Simulation summary

Crystal & Space group & Method & Result \\
\hline
zirconium diphosphide & P4/nmm, No. 129 & DFT (r2SCAN) & nearest neighbours (P–P) 2.52 Å; nearest neighbours (Zr–P) 2.69 Å \\
VNiSe$_{2}$ & P2$_{1}$/m, No. 11 & DFT (r2SCAN) & mean Bader basin volume (Ni) 12.7 Å³; mean Bader basin volume (V) 10.8 Å³; mean Bader basin volume (Se) 25.0 Å³ \\
NaMgPdCl6 & C2/c & DFT (r2SCAN) & magnetisation 0.055 T \\
La$_{5}$Ge$_{2}$Si & I4/mcm, No. 140 & DFT (r2SCAN) & shear modulus 26.7 GPa; Young's modulus 68.4 GPa; Poisson ratio 0.28; density 6.26 g/cm³; hydrostatic bulk modulus 51.2 GPa; universal anisotropy index 0.19 \\
triiron aluminide & Pm$\bar{3}$n, No. 223 & DFT (r2SCAN) & interband ε2 (3 eV) 11; interband ε2 (5 eV) 6.1 \\
NaNiC$_{2}$O$_{6}$ & R$\bar{3}$, No. 148 & hybrid DFT (HSE06) & calculated band gap 0.00 eV \\
CuZrGeP & P4/nmm, No. 129 & DFT (r2SCAN) & unscreened plasma energy of free electrons 2.96 eV; least unscreened plasma energy over polarisations 1.86 eV; lowest plasmon 18.34 eV; sunlight absorbed by an opaque piece 47 %; daylight through a 10 nm film 23 %; width of hyperbolic range 0.00 eV \\
NiZn$_{2}$AsO$_{6}$ & C2/c, No. 15 & r2SCAN+U & electrons per atom (filled shells, As 4p) 1.1; band centre from the valence band top (filled shells, As 4p) -5.91 eV; electrons per atom (filled shells, O 2p) 5.1; band centre from the valence band top (filled shells, O 2p) -3.24 eV \\